Computed values

Compound	Space group	System	Functional	Remark	Result
monoclinic Cr3 K1 O8	C2/m	+2% uniaxial strain along [001], other dimensions held	PBEsol	-	magnetization M 0.25 μB per atom
S1 Se2 Te1 Zr2	-	isolated sheet, -1% biaxial strain in its plane	r2SCAN	doubtful	work function 5.14 eV
hcp magnesium metal	-	+3% biaxial strain in the (10-10) plane	PBEsol	-	DOS near E_F (about ±0.2 eV) 0.426 states/eV per atom; ⟨σ_∥⟩ (tension positive) 1.856 GPa
Pb3Sn2HgS6	P4mm	at 0.5 GPa	PBEsol	-	atomic volume 24.0 Å³ per atom
InAlNSb	Cm	-2% biaxial strain in the (010) plane	PBEsol	-	a-axis lattice constant 16.70 Å; b 3.268 Å; lattice constant c 5.674 Å; ρ 6.055 g/cc; mean nearest-neighbour distance 2.165 Å; shortest bond length from Al to its first coordination sphere 1.844 Å
rhombohedral Al1 N2 Y1	R-3m	-	WC	-	harmonic mean of the directional hole effective masses 0.447 m₀
monoclinic Al2 B2 Ga1 N5	Cm	-1% uniaxial strain along [001]	PBEsol	-	distance from nitrogen to the furthest atom in its first coordination sphere 1.907 Å; average lateral strain 0.310 %
ScGaO3	I4/mcm	-	PBEsol	doubtful	harmonic mean of the directional hole effective masses 0.937 m₀
trigonal Al3 As1 P2	P3m1	-	GW (G₀W₀@LDA)	-	calculated band gap 1.79 eV
tetragonal Co2 Cu1 Ta1	P4/mmm	-	r2SCAN+rVV10	-	DOS near E_F (about ±0.2 eV) 0.460 states/eV per atom; mean carrier speed at the Fermi energy 3.645 10⁵ m/s; degree of spin polarisation around E_F -11.91 %; largest local magnetic moment (spin contribution) 0.790 μB
tetragonal B2 Cd1 Sb1 Sc6	P4/mmm	+3.6% uniaxial strain along [001]	PBEsol	-	average lateral strain -0.481 %
trigonal Cd1 I1 Mg1 P1	P3m1	+1% biaxial strain in the (0001) plane, other dimensions held	PBE+D3(BJ)	-	lowest zone-center optical phonon frequency (negative if imaginary) 33.87 cm-1
hexagonal C1 W1 Zr2	P6_3/mmc	-	PET-OMat-S (machine-learned potential)	-	heat of formation -0.17 eV atom⁻¹
YZn3C2	P6/mmm	-	WC	-	atomic volume 12.7 Å³ per atom
rhombohedral Al1 B1 P2	R3m	-	HSE06@PBE	-	calculated minimum vertical band gap 2.373 eV
trigonal Cl1 I2 Na3	P-3m1	-	PBE+D3	-	heat of formation -1.66 eV atom⁻¹
monoclinic Ge1 Pd2 Pt2 Si3	Pm	on the lattice of Pt2Ni2GeSi3	PBEsol	-	DOS near E_F (about ±0.2 eV) 0.249 states/eV per atom
rhombohedral Ba4 Cd1 Sn2 Tl1	R-3m	-	PBE	-	DOS near E_F (about ±0.2 eV) 0.733 states/eV per atom
Al1 Bi2 Sb1 Te6	-	isolated sheet	HSE03	doubtful	VBM depth below vacuum 5.04 eV
trigonal Hf1 Se2 Te2 Zr1	P-3m1	+1.5% biaxial strain in the (0001) plane	r2SCAN+D3(BJ)	-	calculated band gap 0.00 eV
cubic Cd1 Ga4 O8 Zn1	F-43m	-	PBE0@PBE	-	calculated minimum vertical band gap 4.361 eV
orthorhombic Co3 Ni1 Si8	Cmmm	-	PBE	-	a-axis lattice constant 7.584 Å; b 10.75 Å; lattice constant c 3.796 Å; ρ 4.939 g/cc; mean nearest-neighbour distance 2.313 Å; shortest bond length from Co to its first coordination sphere 2.307 Å
Co2SeS	P-6m2	-	PBE	-	lowest zone-center optical phonon frequency (negative if imaginary) 82.21 cm-1
rhombohedral Cd1 F6 Pt1	R-3m	-	PBEsol	doubtful	a-axis lattice constant 8.513 Å; average of the 12 shortest interatomic distances from the Cd site 2.824 Å
rhodochrosite (manganese(II) carbonate)	R-3c	-	PBEsol	doubtful	harmonic mean of the directional hole effective masses 3.133 m₀
rhombohedral Ga1 N4 Sc2 Y1	R-3m	-	PBEsol	-	bulk modulus K 199 GPa
hexagonal Ba1 Fe2 S4	P6_322	+2% uniaxial strain along [11-20]	PBEsol	-	atomic volume 24.8 Å³ per atom
trigonal Mo1 S8 Ta4	P-3m1	+1.5% uniaxial strain along [0001]	PBE+D3(BJ)	-	average lateral strain -0.063 %
zinc-blende magnesium telluride	-	-	PBE+D3(BJ)	-	bulk modulus K 38 GPa
monoclinic Br2 Cd1 Cl2 Zn1	Cm	+3% biaxial strain in the (100) plane, other dimensions held	r2SCAN+D3(BJ)	-	mean nearest-neighbour distance 2.576 Å; shortest bond length from Zn to its first coordination sphere 2.473 Å; distance from zinc to the furthest atom in its first coordination sphere 2.666 Å
tetragonal La1 Sc1	P4/mmm	+1% biaxial strain in the (001) plane	PET-OMat-S (machine-learned potential)	-	lowest zone-center optical phonon frequency (negative if imaginary) 150.3 cm-1
RuCo4Si10	Immm	-0.75% biaxial strain in the (001) plane	PBE	-	atomic volume 13.2 Å³ per atom